Computed values

formula & space group & case & functional & remark & result \\
\hline
Cr$_2$Nb$_2$C$_3$Sn & No. 194 & - & DFT-PBE & - & lattice parameter along the a axis 3.141 angstrom; lattice parameter c 23.16 angstrom \\
TcN & Pm-3m & - & PET-MAD-S 1.6 (machine-learned potential) & - & atomic volume 11.0 A^3/atom \\
WTaCN & No. 6 & +1.5% biaxial strain in the (001) plane & DFT-PBEsol & - & density of states within about 0.4 eV of the Fermi energy 0.306 states/eV per atom; E(ε) − E(0) 11.17 meV atom⁻¹; average of the two in-plane principal stresses (tension taken as positive) 10.95 GPa \\
SrCaTi2O6 & I-42m & -1.6% biaxial strain in the (001) plane & DFT-PBEsol & doubtful & harmonic mean of the directional hole effective masses 1.039 mₑ \\
Mg$_2$SnSiN$_4$ & No. 7 & - & DFT-PBE & doubtful & harmonic mean of the directional hole effective masses 1.999 mₑ \\
monoclinic HfO$_2$ & - & -2% biaxial strain in the (001) plane & PET-OMat-S (machine-learned potential) & - & E(ε) − E(0) 12.08 meV atom⁻¹; average of the two in-plane principal stresses (tension taken as positive) -8.209 GPa \\
TaO$_2$F & No. 131 & -1.6% biaxial strain in the (100) plane & DFT-PBEsol & - & atomic volume 14.6 A^3/atom \\
Ba2PTaO6 & P4/mmm & - & DFT-r2SCAN & - & atomic volume 13.6 A^3/atom \\
rock-salt VH & No. 225 & - & DFT-r2SCAN & - & density of states within about 0.2 eV of the Fermi energy 0.775 states/eV per atom; mean Fermi speed 2.806 10⁵ m/s \\
In$_3$AlN$_4$ & No. 6 & - & GFN1-xTB (tight binding) & - & atomic volume 16.0 A^3/atom \\
CSi$_2$O$_6$ & No. 21 & at 12 GPa & DFT-PBE & - & lattice parameter along the a axis 4.749 angstrom; length of lattice vector b 8.016 angstrom; lattice parameter c 5.213 angstrom; ρ$_{calc}$ 2.748 g/cc; mean nearest-neighbor separation 1.467 angstrom \\
VCuBr$_2$F & No. 10 & at 5 GPa & DFT-PBEsol & - & net magnetization 0.60 μ_B/atom \\
InGaAsSb & No. 160 & +1.5% uniaxial strain along [11-20] & DFT-PBEsol & - & E(ε) − E(0) 1.420 meV atom⁻¹; uniaxial normal stress (compression negative) 1.093 GPa \\
PtNiSi$_2$ & No. 26 & - & PET-OMat-S (machine-learned potential) & - & atomic volume 13.7 A^3/atom \\
InNbC$_2$ & No. 186 & - & DFT-PBEsol & - & atomic volume 15.1 A^3/atom \\
AgIn & No. 12 & -1.2% biaxial strain in the (001) plane & DFT-PBEsol & without LO-TO splitting & highest Γ-point phonon frequency 162 cm-1 \\